Calculated properties

According to r2SCAN meta-GGA, Li₂AgCuS₂ [Ibam, no. 72] has an average Bader charge of Li of 0.88 e, an average Bader charge of Ag of 0.37 e, an average Bader charge of Cu of 0.38 e and an average Bader charge of S of -1.26 e.
At the r2SCAN meta-GGA level, La₈Zn₂Ga [C2/m, no. 12] shows a single-crystal elastic constant C46 of -1.8 GPa.
At the r2SCAN meta-GGA level, SrNi2AsN [Cmcm] shows a plasma energy ħω_p of 2.17 eV, an rms electron group velocity at E_F of 2.45 ×10⁵ m/s, a resistivity–mean free path product (ρλ) of 28.1 ×10⁻¹⁶ Ω m², a minimum plasma frequency of 1.60 eV, a largest principal value of ω_p of 2.87 eV and an electrical resistivity times electron mean free path (ρ·λ) for transport along the best axis of 17.8 ×10⁻¹⁶ Ω m².
According to r2SCAN meta-GGA, PbTiO₃ (lead(II) titanate) [R-3c, no. 167] has a bulk modulus B_0 of 192 GPa. As measured, PbTiO3 (tetragonal perovskite, P4mm) has a bulk modulus of 88 GPa (single crystal, Brillouin light scattering).
At the r2SCAN meta-GGA level, Sr₃Si₄ [P4₂/mnm, no. 136] shows a 3p-projected electron count per Si site in the occupied bands of 3.4 and a mean energy of the filled silicon 3p states measured from the valence band edge of -2.50 eV.
According to r2SCAN meta-GGA, YGa2Sn [P4/mmm] has a Fermi-level density of states g(E_F) in the presence of SOC of 0.47 per eV per atom.
At the HSE06 hybrid DFT level, InGa2NpCl6 [R3] shows a computed VBM–CBM gap of 3.32 eV.
At the r2SCAN meta-GGA level, PdPtAu₂Sn₆ [P2₁/c, no. 14] shows a N_4d(E_F) of Pd in states/(eV·Pd atom) of 0.14, a N_5d(E_F) of Pt in states/(eV·Pt atom) of 0.15, a N_5d(E_F) of Au in states/(eV·Au atom) of 0.081, a N_5s(E_F) of Sn in states/(eV·Sn atom) of 0.063 and a N_5p(E_F) of Sn in states/(eV·Sn atom) of 0.35.
According to r2SCAN+rVV10, TlInGa2Cl8 [P-3] has a nearest-neighbour bond length d(Ga–Cl) of 2.18 Å, a nearest-neighbour bond length d(In–Cl) of 3.15 Å and a nearest-neighbour bond length d(Tl–Cl) of 3.59 Å.
According to r2SCAN shifted to the HSE06 gap, CuZn₂WO₆ [P1, no. 1] has a n(0) of 2.19, an optical dielectric constant of 4.81, an index of refraction n for 589 nm light of 2.27, a long-wavelength birefringence of 0.189, a birefringence at 589 nm of 0.222 and a V-number of 20.
According to r2SCAN meta-GGA, Co₂Ir [C2/m, no. 12] has a plasma energy ħω_p of 5.99 eV, an rms electron group velocity at E_F of 4.54 ×10⁵ m/s, a resistivity–mean free path product (ρλ) of 7.14 ×10⁻¹⁶ Ω m², a minimum plasma frequency of 5.53 eV, a largest principal value of ω_p of 6.31 eV and an electrical resistivity times electron mean free path (ρ·λ) for transport along the best axis of 6.26 ×10⁻¹⁶ Ω m².
At the r2SCAN meta-GGA level, the 119Sn Mössbauer spectrum of Sn2OF2 [P42/nmc] shows an isomer shift (IS) at the Sn site relative to CaSnO₃ or SnO₂ of 3.68 mm/s, a ΔE_Q(Sn) of 2.62 mm/s, a principal EFG component V_zz at the Sn site of -31.3 ×10²¹ V/m² and a Sn-site field-gradient asymmetry parameter of 0.27.